{"formula": "potassium rubidium thorium selenide K5Rb3Th2Se8", "sg": "P1, no. 1", "xc": "DFT-HSE06", "mixing energy relative to K4ThSe4 and Rb4ThSe4 in the C2/m structure [meV atom⁻¹]": 3.568}